Calculated properties

Hf2ON2 in P1 / r²SCAN shifted to the HSE06 gap / n(589 nm) at 11° from c 2.56 / principal refractive index at 589 nm approximately along b* 2.56 / refractive index at 589 nm in a direction 30° from the a axis 2.59
Ag5GeTe6 in C2/m / r²SCAN+rVV10 / bandwidth of hyperbolic dispersion 0.00 eV / mean imaginary dielectric constant ε₂ due to interband transitions at wavelengths of 800 to 2500 nm 40
Bi2 O1 Sr1 Ti2 in P4/mmm / r2SCAN / E_form -1.4 eV atom⁻¹
Sr2Ag3In2 in Cmcm / r2SCAN / B_0 48 GPa
Ag2 Ca1 Mg1 Sb2 in Pm / r2SCAN / distance between the nearest silver and antimony atoms 2.78 Å / distance between the nearest magnesium and silver atoms 2.78 Å / distance between the nearest calcium and silver atoms 2.92 Å
Ca2MnP2 in Ibam / HSE06 / theoretical minimum vertical gap between the valence and conduction bands 2.05 eV
Rb4 Sc3 Te8 U1 in R-3m / HSE06 / theoretical energy gap 1.1 eV
Ba2 Cu3 F12 in P-1 / r2SCAN / average QTAIM charge of Ba 1.77 e / average QTAIM charge of Cu 1.66 e / average QTAIM charge of F -0.71 e
Ga4 Pd1 Pt1 Sr2 in Amm2 / r2SCAN / volume per atom 22 Å^3/atom
Fe2 Sb2 Ta1 V1 in Pm / r²SCAN shifted to the HSE06 gap / theoretical onset energy in excess of the band gap E_g 0.35 eV / direct optical absorption onset E_onset at 10 μm⁻¹ 0.96 eV / optical absorption coefficient for vertical transitions at a wavelength of 589 nm 38 per μm / ideal PCE at 0.5 μm absorber thickness (direct transitions only) 5.3 %
Ba3 Nb2 Np1 O9 in P-3m1 / r2SCAN / E_form -3.2 eV atom⁻¹
one-dimensional long-period superstructure PdCu3 in P4/mmm / r2SCAN / theoretical energy gap 0.0 eV [measured: PdCu3 (Fm-3m): band gap 0 eV (a metal, no gap)]
Co1 Cu1 F6 Li1 in P42nm / r²SCAN+U / electron density-of-states effective mass 18 mₑ / CB effective density of states at room temperature 1.9e+21 per cm³ / ΔE to next CB (same spin) 0.00 eV / m_h* (DOS) 46 mₑ / effective density of states in the valence band at room temperature 7.7e+21 per cm³ / energy offset ΔE to the next same-spin valence band 0.00 eV
Au1 Mg4 Pt3 in R-3m / r2SCAN / theoretical SOC-corrected band gap 0.00 eV
Cs2PbCdF6 in Fm-3m / r2SCAN / electron density-of-states effective mass 2.1 mₑ / CB effective density of states at room temperature 7.5e+19 per cm³ / gap to the next-higher conduction band 1.28 eV / hole effective mass 0.94 mₑ / m_h* (DOS) 2.5 mₑ / effective density of states in the valence band at room temperature 9.8e+19 per cm³
Zr4SiTe5 in C2/m / r²SCAN+rVV10 / wavelength of the dip in R(λ) 430 nm / reflectance at the dip 33 %
Ca1 F8 Li1 Pu1 in C2 / r2SCAN / effective mass of conduction electrons along a direction inclined 12° to the reciprocal lattice vector a* 19 mₑ
cesium hexafluoroosmate(IV) (Cs2OsF6) in I4/mmm / r2SCAN / energy offset ΔE to the next same-spin valence band 0.62 eV
Ba1 Pd1 Te3 Zr1 in P21/m / r²SCAN+rVV10 / N(E_F) with SOC 0.12 per eV per atom
Ba2 Cd1 Se3 in Pnma / r²SCAN+rVV10 / ΔE(VB1–VB2) 0.00 eV
IrAlSi in Amm2 / r2SCAN / ρλ product along the least favorable axis 27.8 ×10⁻¹⁶ Ω m²
Cu4 Y1 Zr1 in Pmmm / r2SCAN / zz component of the Y electric-field-gradient tensor in its principal axis system 4.35 ×10²¹ V/m² / electric field gradient asymmetry η at the yttrium nucleus 0.14 / zz component of the Zr electric-field-gradient tensor in its principal axis system -2.78 ×10²¹ V/m² / electric field gradient asymmetry η at the zirconium nucleus 0.10 / size of the Zr NMR quadrupolar coupling C_Q 11.8 MHz / highest pure quadrupole resonance frequency of zirconium 3.54 MHz
nickel pyrovanadate (Ni2V2O7) in P21/c / r²SCAN+U / C46 0.5 GPa
Br1 Cl5 Ru1 Tl2 in Fmm2 / r²SCAN+rVV10 / E_form -1.0 eV atom⁻¹
La5 Sc4 Sn4 in I4/m / r2SCAN / average QTAIM charge of La 1.11 e / average QTAIM charge of Sc 1.02 e / average QTAIM charge of Sn -2.23 e
Mn1 Sc2 Zn16 in R3m / r2SCAN / Sc 3d orbital occupancy per atom 2.3 / band center ε_3d − E_F of occupied Sc states -1.56 eV / Mn 3d orbital occupancy per atom 5.7 / band center ε_3d − E_F of occupied Mn states -3.32 eV / Zn 3d orbital occupancy per atom 10 / band center ε_3d − E_F of occupied Zn states -7.84 eV
Ca1 Ir2 Si2 in P4/nmm / r2SCAN / 400–700 nm absorption cross section per volume of a sphere in water in the small-particle limit 20 μm²/μm³ / 700–1350 nm absorption cross section per volume of a sphere in water in the small-particle limit 5.8 μm²/μm³
C24H24F6PS16 in P-1 / r²SCAN+rVV10 / S 3p orbital occupancy per atom 3.7 / band center ε_3p − E_F of occupied S states -4.84 eV / F 2p orbital occupancy per atom 5.4 / band center ε_2p − E_F of occupied F states -6.38 eV
As2 Au1 Sm1 in Cmce / r2SCAN / 400–700 nm absorption cross section per volume of a sphere in water in the small-particle limit 12 μm²/μm³ / 700–1350 nm absorption cross section per volume of a sphere in water in the small-particle limit 4.0 μm²/μm³
Ba2 Mn3 O8 in C2/m / r²SCAN+U / maximum local spin magnetic moment μ_spin within a sphere 2.63 μB
Ir1 Mo1 Zn2 in P4mm / r2SCAN / E_form -0.2 eV atom⁻¹
Ag1 F6 Pu1 in R-3 / r2SCAN / distance to the convex hull 57 meV atom⁻¹ / atomisation energy per atom 4.30 eV atom⁻¹ / crystallographic density D_x 5.25 g/cc / formation energy with SOC -2.919 eV atom⁻¹